First-principles data

crystal; case; theory; remark; result
unsupported w-ZnO(0001) film (P6_3mc, 10 cation layers); 2×2 supercell, 2 OH⁻ adsorbed on the positive surface and as many H⁺ on the negative surface per 36 Å² cell; r2SCAN on r2SCAN+rVV10 geometries; not checked against measurements; "surface energy (mean of both faces, relative to the crystal and free H2O at 0 K) 0.5 J/m2; energy relative to the bulk wurtzite (P63mc) phase and free H2O at 0 K 55.2 meV per cation; energy change from the bare film (per pair of charges put on the faces, taking up H2O, negative if favorable) -3.427 eV"
free-standing (100) slab of tetragonal (P42/nmc) HfO2 with 8 cation layers; indices for (a, b, c) = (3.6, 3.6, 5.2) Å, substitutional NH on O sites, 1 per 37 Å² on each side; HSE06 on r2SCAN+rVV10 geometries; "not checked against measurements; it may have no barrier to the lower form; only metastable"; "surface energy (mean of both faces, relative to the crystal and free NH3 and H2O at 0 K) 1.9 J/m2; energy relative to the bulk monoclinic (P21/c) phase and free NH3 and H2O at 0 K 706.2 meV per cation"